## BiCuF₄ (R3̄m, #166), at p = 10 GPa
PBEsol results
calculated minimum vertical band gap: 1.147 eV

## α-Si3N4 (P31c), -1.5% biaxial strain in the (11-20) plane
PBEsol results
strain perpendicular to the (112̄0) plane: 1.063 %

## PbS₃Sn₂ (P3̄m1, #164)
SevenNet-l3i5 (machine-learned potential) results
volume per atom: 25.6 Å3/atom

## BaCaO₆Ti₂ (I4̄2m, #121), lattice fixed to that of SrCaTi₂O₆
PBEsol results
remark: doubtful
hole conductivity effective mass (directional harmonic mean): 1.125 mₑ

## Al₄SSe₃ (P3m1, #156)
PBE+D3(BJ) results
crystal density: 3.293 g cm⁻³
mean nearest-neighbour distance: 2.417 Å
cell parameter a: 3.684 Å
c-axis lattice parameter: 16.17 Å
average distance from the Al site to its 4 nearest neighbors: 2.454 Å

## Cl₆Cs₂PbSn (P4/mmm, #123)
PBE results
incompressibility: 23 GPa

## Ge₃N₁₆Si₉ (P1, #1)
PBE results
lowest Γ-point phonon frequency excluding acoustic modes (imaginary reported as negative): 151.5 cm^-1
one-third of the trace of the high-frequency dielectric tensor: 4.514
static refractive index n(0) averaged over directions: 2.125

## O₃W (Cmcm, #63), sheared by +3% between the [001] and [100] axes
r²SCAN results
lowest Γ-point phonon frequency excluding acoustic modes (imaginary reported as negative): 71.61 cm^-1

## cubic CdF₃K, at p = 12 GPa
LDA results
remark: doubtful
hole conductivity effective mass (directional harmonic mean): 0.845 mₑ

## In2GaAlO6 (P-6m2), -0.5% biaxial strain in the (0001) plane
GW (G₀W₀@PBE) results
calculated minimum vertical band gap: 3.788 eV

## tetragonal OSZr (P4/nmm, #129), (001) plane strained biaxially by +1.5%
PBE results
remark: doubtful
one-third of the trace of the high-frequency dielectric tensor: 10.30
static refractive index n(0) averaged over directions: 3.209

## Dy11V4Hg9 (Cmmm)
PBE results
volume per atom: 24.7 Å3/atom